Computed values

[MACE-MPA-0 (machine-learned potential)] NbO6Sn2Zr (Pmm2, no. 25) (remark: without LO-TO splitting): highest zone-center phonon frequency = 728 cm⁻¹
[PET-OMAD-S (machine-learned potential)] BiSbSeTe2 (Imm2) (remark: without LO-TO splitting): highest zone-center phonon frequency = 150 cm⁻¹
[PET-MAD-S 1.6 (machine-learned potential)] zinc-blende NRu (remark: without LO-TO splitting): highest zone-center phonon frequency = 588 cm⁻¹
[DFT (PBEsol)] FH2La (P6/mmm, no. 191), +2% axial strain along [11-20] at fixed cross-section (remark: without LO-TO splitting): highest zone-center phonon frequency = 1100 cm⁻¹
[PET-OMat-S (machine-learned potential)] NaAgO2 (C2/m), +1.5% shear strain between [010] and [100] (remark: without LO-TO splitting): highest zone-center phonon frequency = 554 cm⁻¹
[GFN1-xTB (tight binding)] ordered InAs0.5P0.5 (P-4m2, no. 115), (001)-plane biaxial strain: -1.2% (remark: without LO-TO splitting): highest zone-center phonon frequency = 331 cm⁻¹
[DFT (PBE)] Al2ClP (Pmn2_1, no. 31) (remark: without LO-TO splitting): highest zone-center phonon frequency = 564 cm⁻¹
[DFT (PBE)] cadmoselite (CdSe) (remark: without LO-TO splitting): highest zone-center phonon frequency = 173 cm⁻¹